According to r²SCAN, B1 ScAs has a majority-minus-minority spin polarisation of the current of 0.00 %, a minimum directional plasma frequency of 2.62 eV, a plasma frequency maximized over polarization directions of 2.62 eV, an electron mean free path–resistivity product λρ_0 of 52.2 10⁻¹⁶ Ω m², a best-axis resistivity scaling figure of merit ρ$_{0}$ × λ of 52.2 10⁻¹⁶ Ω m² and a ρλ along the worst axis of 52.2 10⁻¹⁶ Ω m².